α-cristobalite SiO2(101) with 4.9 single silanols per nm², band of the bend of OH bonded to Hf and O (the higher in wavenumber of 2 such; one mode per cell) at the reacting site after the step O-HfCl3* + H2O2 → O-HfCl2(OOH)* + HCl (earlier: HfCl4 binds at O-H and loses Cl as HCl), 1.6 nm² cell
functional: HSE06-D3(BJ)
remark: such values missed their lab check in r2SCAN+rVV10; the product may have lower forms
wave number (harmonic): 1302 cm^-1